Computed values

According to HSE06, the Al_Si–C_i complex in 4H-SiC in P63mc (most stable geometry for each charge state) (remark: not checked against measurements) has a relaxation volume of the defect with charge -1, electron chemical potential at the VBM of 14.2 Å³, a charge-state -1 relaxation volume, Fermi level pinned to the conduction band edge of 13.8 Å³, a biaxial strain coefficient of the formation energy ((001) plane, tensile strain positive) in charge state -1, Fermi energy at the valence-band maximum of -383 meV/%, a strain derivative of the defect formation energy for uniaxial stress along [100] (tensile strain positive), charge state -1, EF at the VBM, minimum over defect orientations of -251 meV/% and a formation energy change per unit tensile strain under [100] uniaxial stress, highest value over orientations, q = -1, EF at the valence band maximum of -101 meV/%.
At the r2SCAN level, the Ag_Zn–F_O complex in wurtzite ZnO in P63mc (most stable geometry for each charge state) (remark: not checked against measurements) shows a relaxation volume of the defect with charge +1, electron chemical potential at the VBM of 11.3 Å³, a charge-state +1 relaxation volume, Fermi level pinned to the conduction band edge of 12.9 Å³, a biaxial strain coefficient of the formation energy ((001) plane, tensile strain positive) in charge state +1, Fermi energy at the valence-band maximum of -171 meV/%, a strain derivative of the defect formation energy for uniaxial stress along [100] (tensile strain positive), charge state +1, EF at the VBM, minimum over defect orientations of -69 meV/% and a formation energy change per unit tensile strain under [100] uniaxial stress, highest value over orientations, q = +1, EF at the valence band maximum of -33 meV/%.
At the DD-r2SCAN level, N on O's site next to Nb on Hf's site in monoclinic HfO2 in P21/c (in its lowest form at each charge) (remark: the pair may not be bound; not checked against measurements) shows a relaxation volume of the defect with charge -2, electron chemical potential at the VBM of 8.0 Å³ and a charge-state -2 relaxation volume, Fermi level pinned to the conduction band edge of 5.5 Å³.
According to r2SCAN, vanadium (V, which isn't a vacancy) on Ge's site in rutile GeO2 in P42/mnm (in its lowest form at each charge) (remark: not checked against measurements) has a relaxation volume of the defect with charge -1, electron chemical potential at the VBM of 4.4 Å³ and a charge-state -1 relaxation volume, Fermi level pinned to the conduction band edge of -3.9 Å³.